Computed values

Q: What does PBEsol ΔSCF on r2SCAN+rVV10 geometries give for a surface Zn atom (bonded to 4 O; 1.2 Å below the adsorbate-free surface's top heavy atom; one of 4 alike) beside reacted SiH2Cl2 (split into ClH2Si (on O) and Cl (on Zn)) on hydroxylated (0001) surface of wurtzite ZnO with 5.6 bridging OH groups per nm² (adsorbed at a surface density of 0.92 × 10¹⁴ per cm²) (remark: its lab check passed, but had no case like this; the slab has an unscreened polarization field; the slab's own field lowers the top's lines by roughly 0.2 eV against the substrate's; its calibration, in a metal, may not carry over; other products may be lower)?
A: The E_B(Zn 2p3/2) (adsorbate-free surface E_vac = 0, calibrated to one experimental line) is 1024.35 eV.